First-principles data

L12 AgCu3 (Pm-3m), (111) surface, 6.4 Å film; DFT (PBEsol) (remark: doubtful: the k-mesh, or the interpolation on it, may be too coarse); surface energy 1.4 J/m²
Bi3AsSe3 (P2_1/m), (010) surface, 8.4 Å film; HSE12s; electron affinity 4.4 eV
CuNi3Co3 (P6_3/m); MACE-MPA-0 (machine-learned potential); elastic constant C44 70.75 GPa; Poisson's ratio from the Hill-averaged bulk and shear moduli 0.302; speed of sound (longitudinal, polycrystalline) 5.830 km s⁻¹; polycrystalline transverse sound velocity 3.106 km s⁻¹; Debye temperature ΘD from the average sound velocity 463.4 K
PdPt8CaSr2 (C2/m), neutral strontium interstitial, 36-atom cell; DFT (PBEsol); DOS within ~0.4 eV of EF 0.591 states/eV per atom
AlZnNi4Hf2 (P-3m1), (10-10) surface, 3.5 Å film; HSE06 hybrid DFT (remark: doubtful: it includes the strain energy of another functional's geometry); surface energy 2.6 J/m²
Zr5Sn3Si (P63/mcm), In substituting for Sn, 1 in 12; HISS; DOS within ~0.4 eV of EF 0.467 states/eV per atom
ZnNi4Sc (F-43m), neutral nickel vacancy, 24-atom cell; DFT (PBEsol); DOS within ~0.4 eV of EF 0.840 states/eV per atom
Si4CGe3 (Cm); DFT (PBEsol); polycrystalline transverse sound velocity 3.876 km s⁻¹; Debye temperature ΘD from the average sound velocity 487.6 K
kagome iron germanide, germanium-site tantalum (site 2 of 2), 1 in 18; DFT (PBEsol); substitutional energy 0.8 eV
Fe5Sb4 (Imm2); HSE06 hybrid DFT (remark: doubtful: it includes the strain energy of another functional's geometry); ΔEf 0.1 eV atom⁻¹
NiPd2VGe2 (P-4m2), (001) surface, 13.3 Å film; DFT (PBEsol); surface energy 1.0 J/m²
MnCr2V (F-43m); MS-B86bl (remark: doubtful); DOS within ~0.4 eV of EF 0.353 states/eV per atom; spin polarization near the Fermi level 25.71 %; largest local spin magnetic moment μ_spin 2.666 Bohr magnetons
Heusler Co2MnGe, cobalt-site arsenic, 1 in 16; r2SCAN meta-GGA; lattice constant a 5.744 Å; mean distance between the dopant and its 8 nearest neighbours 2.587 Å; relative change in volume per atom 3.132 %
RhBiBr6 (C2), free-standing 2D crystal, 2 layers; HSE06+D3; average nearest-neighbor distance 2.535 Å; thickness between the outermost atoms 9.410 Å; average spacing between neighboring layers 6.394 Å
Zn10Cu2La (P-1), neutral copper vacancy, 26-atom cell, from the pure elements; HSE06 hybrid DFT (remark: doubtful: it includes the strain energy of another functional's geometry); E_form 1.1 eV
Nb2TiGe2 (P4/mbm), neutral niobium vacancy, 30-atom cell; DFT (PBEsol); DOS within ~0.4 eV of EF 0.500 states/eV per atom
H3InNF3 (Aem2); DFT (PBEsol); ΔEf -1.5 eV atom⁻¹
SnCu3 (P6_3/mmc), copper-site iridium, 1 in 18; r2SCAN meta-GGA (remark: doubtful); substitutional energy 0.0 eV
Sc6SeS5 (C2/m), sulfur-site oxygen (site 2 of 3), 1 in 20; r2SCAN meta-GGA; DOS within ~0.4 eV of EF 0.522 states/eV per atom
Cd3PbSe4 (I-42m); SOGGA; ΔEf -0.4 eV atom⁻¹
Al2FeLiO6 (C2/m), (010) surface, 4.2 Å film; DFT (PBEsol) (remark: not the ground state); ionization potential (IP) 6.0 eV
ZnAuSrSi2 (I-4m2); SevenNet-l3i5 (machine-learned potential); Hill shear modulus 22.94 GPa; Hill-averaged Young's modulus 62.40 GPa; elastic constant C11 106.0 GPa; elastic constant C12 42.62 GPa; elastic constant C13 66.20 GPa; elastic constant C33 117.6 GPa
Cs2HgSnTe4 (I-42m), (100) surface, 4.5 Å film; HISS; ionization potential (IP) 5.7 eV
GaAlCu2Br8 (C2); r2SCAN meta-GGA; median of the optical transition energies 8.248 eV; mixing energy relative to CuGaBr4 and CuAlBr4 in the I-4 structure -0.105 meV/atom